{"compound": "α-cristobalite SiO₂(101) surface with 4.9 single silanol groups/nm²", "system": "reaction Zr-O-H* + LaCp3 → Zr-O-La(C5H5)2* + CpH (next cycle's ligand exchange; following O-H* + ZrCl4 → O-ZrCl3* + HCl and then O-ZrCl3* + H2O → O-ZrCl2(OH)* + HCl and then O-ZrCl2(OH)* + H2O → O-ZrCl(OH)2* + HCl and then O-ZrCl(OH)2* + H2O → O-Zr(OH)3* + HCl; the grafted Zr is bonded to one O and one OH of the surface), computational cell spanning 1.63 nm^2", "method": "HSE06-D3(BJ)//r²SCAN+rVV10", "calculated initial band gap Eg of the thin slab with its surface states [eV]": 7.47, "slab HOMO energy vs. vacuum before reaction [eV]": -8.60, "lowest unoccupied orbital energy of the unreacted slab on the vacuum scale [eV]": -1.13, "calculated band gap Eg of the thin slab with surface states at the transition-state geometry [eV]": 4.01, "calculated HOMO–LUMO gap of the thin slab after reaction (including surface states, any gaseous by-product removed) [eV]": 4.58, "E_HOMO (slab, vs. vacuum, after reaction, any gas product removed) [eV]": -6.12}
{"compound": "amorphous HfO₂, initial OH coverage 6.7 nm⁻², adsorbed HCl amount 6.7 nm⁻²", "system": "in-plane supercell area: 1.20 nm2", "method": "r²SCAN+rVV10", "remark": "a rebuilt layer, which a real surface needn't reach; from a provisional projection; one patch of a glass that a learned potential made", "avg. ICOHP (Hf–O back bonds, intact), before modification, surface Hf binding 1 added Cl [eV]": -4.23}